{"formula": "bare TiN(100)", "case": "reaction Mo(NtBu)2(NMe2)2 → Mo(NtBu)2(NMe2)* + NMe2* (Mo(NtBu)2(NMe2)2 = bis(tert-butylimido)bis(dimethylamido)molybdenum) at a full inhibitor layer of acetylacetone (enol) (bound by Hacac → C5H7O2* + ½ H2; 3.4 per nm²), less one molecule per cell,, 1.78 nm² cell", "xc": "r²SCAN+rVV10", "remark": "an unconfirmed saddle", "net Bader charge of the reacting Ti atom at the TS [e]": 1.95, "net Bader charge of the reacting Mo atom at the TS [e]": 2.05, "net Bader charge of the reacting N atom at the TS [e]": -1.14}